Computed values

rhombohedral ScCrN₂ (R-3m, no. 166) was studied in PBE, where its total magnetic moment per atom equals 0.00 μB/atom.
Within r2SCAN+U, monoclinic CoFeF₆ (P2/c, no. 13) is found to have a total magnetic moment per atom of 0.00 μB/atom.
Within r²SCAN, hexagonal V₂Cr₂AlC₃ (P6₃/mmc, no. 194) is found to have a total magnetic moment per atom of 0.00 μB/atom.
Within r²SCAN, tetragonal BaMgSn (P4/nmm, no. 129) is found to have a total magnetic moment per atom of 0.00 μB/atom.
SrSn(PO4)2 (C2/c) was studied in HSE06, where its total magnetic moment per atom equals 0.00 μB/atom.
hexagonal NbMn₆Ga₂Ge₄ (P6/mmm, no. 191) was studied in PBE, where its total magnetic moment per atom equals 0.90 μB/atom.
monoclinic Cu₂TcOCl₄ (C2/m, no. 12) was studied in r2SCAN+rVV10, where its total magnetic moment per atom equals 0.00 μB/atom.
monoclinic K₂Co₂O₅ (C2/c, no. 15) was studied in r2SCAN+U, where its total magnetic moment per atom equals 0.00 μB/atom.
Within r²SCAN, monoclinic La₂CuPtO₆ (P2₁/m, no. 11) is found to have a total magnetic moment per atom of 0.00 μB/atom.
Within r²SCAN, hexagonal Cs₂CaScI₆ (P-6m2, no. 187) is found to have a total magnetic moment per atom of 0.00 μB/atom.
Within r²SCAN, tetragonal ScTa₂C₃ (I4/mmm, no. 139) is found to have a total magnetic moment per atom of 0.00 μB/atom.
rhombohedral Rb₂LiAlF₆ (R-3m, no. 166) was studied in PBE, where its total magnetic moment per atom equals 0.00 μB/atom.
Na2LiCuMo2O8 (C2/m) was studied in r²SCAN, where its total magnetic moment per atom equals 0.00 μB/atom.
tetragonal Nb₄MoC₅ (I4/m, no. 87) was studied in r²SCAN, where its total magnetic moment per atom equals 0.00 μB/atom.
hexagonal Sr₂LaN₂ (P6₃/mmc, no. 194) was studied in r2SCAN+rVV10, where its total magnetic moment per atom equals 0.00 μB/atom.
monoclinic Li₄Cr₃VO₈ (C2/m, no. 12) was studied in r2SCAN+U, where its total magnetic moment per atom equals 0.06 μB/atom.